Compound & Symmetry & Case & Functional & Result \\
\hline
KB5C & P4/nmm & - & r²SCAN & shear modulus 131 GPa; Young's modulus 307 GPa \\
Sb1 Sc1 Se6 Si2 & R3 & - & r²SCAN+rVV10 & formation energy -0.79 eV per atom \\
Ba3 Be1 O4 & R$\bar{3}$c & - & r²SCAN & formation energy -2.86 eV per atom \\
ordered Zn$_{2}$BeSn$_{1.25}$Si$_{1.75}$N$_{6}$ & P1 & Li substitutional on Zn & the study of a defect (r²SCAN, against HSE06's band edges, with one trapped carrier's self-interaction removed) & defect's formation energy in mid-gap, under the growth that favours it 0.73 eV \\